Computed values

Cu2ZnSiS2Se2 (Fmm2) was studied in PET-MAD-S 1.6 (machine-learned potential) (remark: without LO-TO splitting), where its highest zone-center phonon equals 443 cm⁻¹.
L21 MnFe$_2$Ga (Fm$\bar{3}$m, #225) was studied in HSE06 (remark: not the ground state; doubtful; without LO-TO splitting), where its highest zone-center phonon equals 184 cm⁻¹.
Within HSE06+D3(BJ), PtSnTe3S (P3m1) (+1% uniaxial strain along [11-20]) (remark: without LO-TO splitting) is found to have a highest zone-center phonon of 250 cm⁻¹.
Within r2SCAN, Y2AuZn (P4/mmm) (remark: without LO-TO splitting) is found to have a highest zone-center phonon of 170 cm⁻¹.
Within r2SCAN, Cd2Sc2O5 (R3m) (remark: without LO-TO splitting) is found to have a highest zone-center phonon of 597 cm⁻¹.
CdSn (Pm$\bar{3}$m, #221) was studied in PBEsol (remark: without LO-TO splitting), where its highest zone-center phonon equals 86 cm⁻¹.
Within r2SCAN, HfZrO$_4$ (I$\bar{4}$m2, #119) (-1.5% biaxial strain in the (001) plane) (remark: without LO-TO splitting) is found to have a highest zone-center phonon of 681 cm⁻¹.
Within SevenNet-l3i5 (machine-learned potential), Rb$_2$Na$_2$ThO$_4$ (C2/m, #12) (remark: without LO-TO splitting) is found to have a highest zone-center phonon of 495 cm⁻¹.
Ti$_3$O (R$\bar{3}$c, #167) (on the lattice of Zr3O) was studied in HISS (remark: without LO-TO splitting), where its highest zone-center phonon equals 276 cm⁻¹.
Within r2SCAN, CaWF$_6$ (P312, #149) (on the lattice of SrWF6) (remark: without LO-TO splitting) is found to have a highest zone-center phonon of 605 cm⁻¹.
Within vdW-DF-cx, ZnIn$_2$ (I4/mcm, #140) (remark: without LO-TO splitting) is found to have a highest zone-center phonon of 167 cm⁻¹.
LiO4Cl (I-42m) was studied in PBEsol (remark: without LO-TO splitting), where its highest zone-center phonon equals 1082 cm⁻¹.
Within r2SCAN, AgLa2Y (P4/mmm) (remark: without LO-TO splitting) is found to have a highest zone-center phonon of 135 cm⁻¹.
Mg$_2$Cu$_3$As (R$\bar{3}$m, #166) was studied in PBEsol (remark: without LO-TO splitting), where its highest zone-center phonon equals 292 cm⁻¹.
MnFe$_2$Co$_3$ (P4/mmm, #123) (-2.4% biaxial strain in the (110) plane) was studied in MACE-MPA-0 (machine-learned potential) (remark: without LO-TO splitting), where its highest zone-center phonon equals 268 cm⁻¹.
GaBiCl$_6$ (P312, #149) was studied in r2SCAN+D3(BJ) (remark: without LO-TO splitting), where its highest zone-center phonon equals 276 cm⁻¹.
CsIrS₂ (P3̄m1, No. 164) was studied in r2SCAN (remark: without LO-TO splitting), where its highest zone-center phonon equals 342 cm⁻¹.
K$_3$RbBr$_4$ (Cmmm, #65) was studied in PBEsol (remark: without LO-TO splitting), where its highest zone-center phonon equals 134 cm⁻¹.
Within SevenNet-l3i5 (machine-learned potential), CoNiAgIr (Pmm2) (+0.5% uniaxial strain along [010]) (remark: without LO-TO splitting) is found to have a highest zone-center phonon of 262 cm⁻¹.
Within PBEsol, Hf2Ge2SeS (P4mm) (remark: without LO-TO splitting) is found to have a highest zone-center phonon of 262 cm⁻¹.
ScMoN$_3$ (Ama2, #40) was studied in PBEsol (remark: without LO-TO splitting), where its highest zone-center phonon equals 903 cm⁻¹.
Within r2SCAN, Pb$_4$Se$_2$STe (Cm, #8) (+2% uniaxial strain along [001], other dimensions held) (remark: without LO-TO splitting) is found to have a highest zone-center phonon of 170 cm⁻¹.
ScAl$_2$B$_6$ (P6/mmm, #191) was studied in HSE06 (remark: without LO-TO splitting), where its highest zone-center phonon equals 988 cm⁻¹.
Within PET-OMat-S (machine-learned potential), CaCu2Zn2 (I4/mmm) (remark: without LO-TO splitting) is found to have a highest zone-center phonon of 206 cm⁻¹.